First-principles data

SG4 run on Na2ScSbS4 (space group P2/m) (remark: doubtful) finished: harmonic mean of the directional hole effective masses = 0.384 m0
rVV10 run on GaS2 (space group P-1) (remark: doubtful: it relaxed to a cell whose proportions differ from the given one's by over 8%) finished: harmonic mean of the directional hole effective masses = 1.547 m0
OFR2 run on CaSn2Se3 (space group C2/m) finished: harmonic mean of the directional hole effective masses = 0.147 m0
DFT-PBEsol run on Ca4TeSF4 (space group Cmmm) (remark: doubtful: it relaxed to a cell whose proportions differ from the given one's by over 8%) finished: harmonic mean of the directional hole effective masses = 0.666 m0, modulus of rigidity (Hill average) = 26.19 GPa, isotropic Young's modulus in the Voigt–Reuss–Hill (VRH) scheme = 69.08 GPa, highest Γ-point phonon frequency of the simulation cell = 379.2 1/cm, enthalpy of mixing ΔH_mix from the I4/mmm end members Ca2TeF2 and Ca2SF2 = 22.04 meV atom⁻¹, Poisson's ratio (Hill) = 0.319
r2SCAN+D4 run on LaAt3 (space group Cmcm), nanosheet, 1 layer thick finished: harmonic mean of the directional hole effective masses = 0.421 m0
DFT (LDA) run on RbNaTlBi (space group R3m) finished: harmonic mean of the directional hole effective masses = 0.376 m0
DFT-r2SCAN run on Cu2ZnGa2Se4S (space group Cm) finished: harmonic mean of the directional hole effective masses = 0.586 m0, 50th-percentile optical transition energy = 4.838 eV, enthalpy of mixing ΔH_mix from the Cm end members Cu2ZnGa2S5 and Cu2ZnGa2Se5 = 7.711 meV atom⁻¹
DFT-r2SCAN run on SrSiVBiO8 (space group P3) (remark: doubtful) finished: harmonic mean of the directional hole effective masses = 2.419 m0
HSEsol run on In5PAs3Sb (space group Imm2) (remark: doubtful: the gap is so narrow that the bands may be inverted) finished: harmonic mean of the directional hole effective masses = 0.045 m0
DFT-r2SCAN run on Te2SeSO8 (space group Cm) finished: harmonic mean of the directional hole effective masses = 3.494 m0, enthalpy of mixing ΔH_mix from the Ima2 end members TeSeO4 and TeSO4 = -0.844 meV atom⁻¹
DFT-PBEsol run on InAl3Sb2As2 (space group P1) finished: harmonic mean of the directional hole effective masses = 0.139 m0, enthalpy of mixing ΔH_mix from the Cm end members InAl3Sb4 and InAl3As4 = 29.75 meV atom⁻¹
DFT-PBEsol run on K2PbSn2Se4 (space group C2/m) (remark: doubtful) finished: harmonic mean of the directional hole effective masses = 0.259 m0
DFT-HSE06 run on ordered Mg0.5Cd0.5S (space group Cm) finished: harmonic mean of the directional hole effective masses = 0.613 m0
DFT-PBEsol run on Cs4MgP2 (space group R-3m) finished: harmonic mean of the directional hole effective masses = 1.436 m0
DFT-r2SCAN run on CsK2InF4 (space group Cm) finished: harmonic mean of the directional hole effective masses = 2.223 m0, modulus of rigidity (Hill average) = 6.86 GPa, isotropic Young's modulus in the Voigt–Reuss–Hill (VRH) scheme = 18.38 GPa, enthalpy of mixing ΔH_mix from the R3m end members Cs3InF4 and K3InF4 = 32.56 meV atom⁻¹, Poisson's ratio (Hill) = 0.340, polycrystalline longitudinal sound velocity = 2.778 km s⁻¹
HSE06+D3 run on CdPSe2S (space group C2/m) (remark: doubtful) finished: harmonic mean of the directional hole effective masses = 0.707 m0
DFT-PBEsol run on Cu2ZnSiS3Se (space group Ama2) finished: harmonic mean of the directional hole effective masses = 0.413 m0
DFT (LDA) run on Cd4SeS2Te (space group Cm) (remark: doubtful: the gap is so narrow that the bands may be inverted) finished: harmonic mean of the directional hole effective masses = 0.149 m0
rVV10 run on CoAsO4 (space group C2/m), nanosheet, 1 layer thick (remark: doubtful) finished: harmonic mean of the directional hole effective masses = 3.825 m0
r2SCAN+D3(BJ) run on BiSb5SeTe8 (space group Cm), nanosheet, 2-layer slab finished: harmonic mean of the directional hole effective masses = 0.829 m0
DFT-PBEsol run on K4Pd2TeSe3 (space group Cm) (remark: doubtful) finished: harmonic mean of the directional hole effective masses = 1.474 m0
HSEsol run on ordered Si0.5Ge0.5S2 (space group P21) finished: harmonic mean of the directional hole effective masses = 1.460 m0
r2SCAN+D3(BJ) run on PbZnTe2 (space group P3m1), nanosheet, 1 layer thick finished: harmonic mean of the directional hole effective masses = 1.058 m0
DFT-r2SCAN run on Cd4ZnSeTe4 (space group Cm) finished: harmonic mean of the directional hole effective masses = 0.224 m0